DFT results

Task: estimate the PBEsol result for Sn incorporated on the vanadium sublattice in AsNV$_2$ (P6$_3$/mmc) (substituted fraction x = 1/16).
Answer: substitutional energy 5.5 eV

Task: estimate the vdW-DF2 result for Ag incorporated on the Cd sublattice (site 3 of 3) in As$_4$Cd$_5$Rb$_2$ (Cmcm) (substituted fraction x = 1/20).
Answer: substitutional energy 0.6 eV

Q: What does PBEsol give for Sb substituting for Te (next to 2 Cd and 2 Mg) in MgCd2STe2 (Cm) (1 in 12) (remark: doubtful)?
A: The substitutional energy is 1.9 eV.

Task: estimate the PET-OMat-S (machine-learned potential) result for Zr incorporated on the Hf sublattice (next to 6 N) in CHf$_2$N$_3$Nb$_2$ (P4/mmm) (substituted fraction x = 1/8).
Answer: substitutional energy 0.0 eV

Task: estimate the HSE06 result for Ge incorporated on the Sb sublattice in SbSeTe (C2/m) (substituted fraction x = 1/12).
Answer: substitutional energy 0.7 eV

Q: What does PBEsol give for B substituting for N (next to 4 Ti and 2 Zr) in HfZr2Ti3N6 (P2/m) (1 in 12)?
A: The substitutional energy is 2.3 eV.

Q: What does HSE06 give for Zn substituting for Al (site 2 of 3) in ScGa3Al3N7 (Cm) (1 in 9)?
A: The substitutional energy is 4.8 eV.

Task: estimate the LDA result for Se substituting for O (site 2 of 4) in BiIO4 (Pca21) (1 in 16) (remark: doubtful: it includes the strain energy of another functional's geometry).
Answer: substitutional energy 3.4 eV

Task: estimate the HSE06 result for Cu incorporated on the Zn sublattice (site 2 of 2) in NiZn$_3$Zr$_4$ (P4/mmm) (substituted fraction x = 1/12) (remark: doubtful: the cells may differ in a second way, such as a distortion that only some of them made, so their differences needn't come from the stated change).
Answer: substitutional energy 0.1 eV

Task: estimate the r2SCAN result for Cd substituting for Mg in Ca2MgCu2 (P-3m1) (1 in 6).
Answer: substitutional energy -0.1 eV

Task: estimate the r2SCAN result for As incorporated on the Al sublattice in NiAl$_2$O$_4$ (nickel aluminum oxide) (I4$_1$/amd) (substituted fraction x = 1/8) (remark: doubtful: it includes the strain energy of another functional's geometry).
Answer: substitutional energy 6.2 eV

Q: What does r2SCAN give for Zn incorporated on the Cu sublattice in CuHg$_2$InS$_4$ (Pmn2$_1$) (substituted fraction x = 1/4)?
A: The substitutional energy is -0.3 eV.

Task: estimate the r2SCAN result for Ca incorporated on the Mg sublattice in MgTiZn (P4/nmm) (substituted fraction x = 1/8).
Answer: substitutional energy 0.3 eV

Q: What does r2SCAN give for Co incorporated on the Al sublattice in AlF$_5$H$_2$K$_2$O (Cmcm) (substituted fraction x = 1/4)?
A: The substitutional energy is 6.8 eV.

Q: What does HSE06 give for Ni incorporated on the Cr sublattice in CrSbSe$_3$ (chromium antimony triselenide) (Pnma) (substituted fraction x = 1/8) (remark: doubtful: it includes the strain energy of another functional's geometry)?
A: The substitutional energy is 1.5 eV.

Task: estimate the MACE-MPA-0 (machine-learned potential) result for N incorporated on the S sublattice in Cu$_2$Rb$_2$STe (Amm2) (substituted fraction x = 1/6).
Answer: substitutional energy 3.4 eV